Simulation summary

Compound & Symmetry & Case & Functional & Remark & Result \\
\hline
m-ZrO2 & - & F_O–Ga_Zr pair, charge -2, on the O site with 3 Zr at 2.05 to 2.16 Å, atom: Ga with 5 O at 2.05 to 2.62 Å and 1 F at 2.34 Å, part of the defect & r2SCAN & - & Ga Bader charge q (ground state) 0.98 e \\
additional gallium atom in the amorphous Zr41Si11N48 matrix & - & largest interstitial voids as initial sites, relaxed, arithmetic mean over sites & r2SCAN & a learned potential made the glass & q_Bader(Ga) at the lowest-barrier saddle point -0.25 e; Bader atomic volume of Ga at the saddle point of the lowest-barrier jump 21.2 Å³; m_Ga at the transition state (TS) of the lowest-barrier hop 0 μB; nearest-neighbor distance of Ga at the saddle point of the lowest-barrier hop 2.15 Å \\
Ga on Ru's site in amorphous Ru37Ta37N26 & - & mean over sites & r2SCAN & a learned potential made the glass & Q_B(Ga) -0.04 e; atoms-in-molecules (AIM) volume of Ga 14.1 Å³; magnetic moment of the gallium atom, m(Ga) 0 μB; shortest interatomic distance from Ga 2.55 Å \\
cubic RuSi & No. 221 & Ga_Ru center & r2SCAN & - & net Bader charge of gallium 0.33 e; Ga site moment, m(Ga) 0 μB; defect relaxation volume 4.5 Å³; closest Ga-Si contact 2.59 Å; closest Ga-Ru contact 2.89 Å \\
cubic In2O3 & - & Ga_In–Ti_In pair, charge +1, on the In site with 6 O at 2.13 to 2.23 Å, atom: Ga with 5 O at 1.97 to 2.06 Å, part of the defect & r2SCAN & - & Ga Bader charge q (ground state) 1.93 e \\
amorphous InGaZnO4 with 6.9 OH groups/nm² & - & surface Ga atom (bonded to 4 O, and to O of the adsorbate; 2.2 Å below the adsorbate-free surface's top heavy atom) beside the adsorbed product of the step O-InCl2* + H2O → O-InCl(OH)* + HCl (earlier: InCl3 monomer binds at O-H and loses Cl as HCl), surface coverage 0.86 nm⁻² & r²SCAN on r²SCAN+rVV10 geometries & one small patch, and a learned potential made the glass; the surface is metastable, as it has a lower form; the product may have lower forms & ground-state QTAIM charge of Ga 1.94 e; Ga Bader charge (core-hole state, incl. hole charge) 2.33 e \\
clean GaN(10-10) surface & - & surface Ga atom (bonded to 3 N, and to As of the adsorbate; 0.1 Å below the adsorbate-free surface's top heavy atom) beside intact adsorbed AsH3, surface coverage 1.01 nm⁻² & r²SCAN on r²SCAN+rVV10 geometries & - & ground-state QTAIM charge of Ga 1.49 e; Ga Bader charge (core-hole state, incl. hole charge) 1.75 e \\